HISS predicts that ordered Rb0.5K1.5NaAs [P3m1] has a calculated smallest direct gap of 0.940 eV.
r²SCAN gives InGaTe3 [P2_1/c] a calculated smallest direct gap of 0.948 eV.